Simulation summary

When Cs₂SrVF₆ (#225) is calculated with a learned potential, quasi-harmonic to first order, on a structure that the potential relaxed and DFT didn't, the thermal expansion along c at 300 K by a learned potential is 15.0 10⁻⁶/K.